Simulation summary

- InTiSn2Cl8 (space group P-1): r2SCAN+U+rVV10 energy above the convex hull 74 meV atom⁻¹, ρ 3.34 g/cm3, E$_{form}$ (SOC) -1.298 eV atom⁻¹
- Ag$_6$BaO$_4$ (space group Pnna): r2SCAN meta-GGA number of 4d electrons per silver atom in filled states 9.7, occupied Ag 4d band center relative to the valence band maximum -3.31 eV, number of 5p electrons per barium atom in filled states 5.9, occupied Ba 5p band center relative to the valence band maximum -11.33 eV, number of 2p electrons per oxygen atom in filled states 5.1, occupied O 2p band center relative to the valence band maximum -3.08 eV
- K$_2$SSeSn (space group P2$_1$/m): r2SCAN+rVV10 electron effective mass along b 0.21 m_0, electron mass 16° off the c-axis 0.95 m_0, electron eff. mass (16° off the (100) normal) 2.0 m_0
- FO$_2$Sb (space group C2/c): r2SCAN meta-GGA enthalpy of formation -1.7 eV atom⁻¹
- CaCeH$_6$Re (space group F$\bar{4}$3m): r2SCAN meta-GGA enthalpy of formation -0.6 eV atom⁻¹
- Ba6Y2W3O18 (space group R-3m): HSE06 hybrid DFT calculated smallest direct band-gap energy E$_g$,dir 4.17 eV, calculated band-gap energy (incl. SOC) 4.09 eV, calculated minimum vertical band gap in the presence of SOC 4.09 eV
- BrIrS (space group Pmmn): r2SCAN+rVV10 enthalpy of formation -0.4 eV atom⁻¹
- C$_5$Ca$_4$CoNi$_2$ (space group C2/m): r2SCAN meta-GGA K$_0$ 83 GPa
- As$_2$Rh$_3$Y (space group C2/m): r2SCAN meta-GGA ρλ figure of merit along the worst transport axis 115 ×10⁻¹⁶ Ω m²
- BiGeLaRh$_2$ (space group P4/nmm): r2SCAN meta-GGA enthalpy of formation -0.8 eV atom⁻¹
- As$_3$Ga$_3$Ti$_{10}$ (space group P$\bar{6}$2m): r2SCAN meta-GGA Ti 3d PDOS at E$_F$ (states/eV/Ti atom) 0.79, Ga 4s PDOS at E$_F$ (states/eV/Ga atom) 0.004, Ga 4p PDOS at E$_F$ (states/eV/Ga atom) 0.077, As 4s PDOS at E$_F$ (states/eV/As atom) 0.004, As 4p PDOS at E$_F$ (states/eV/As atom) 0.049
- Bi$_3$Br$_7$O (space group P3m1): r2SCAN+rVV10 valence-band separation E$_{v1}$ − E$_{v2}$ 0.12 eV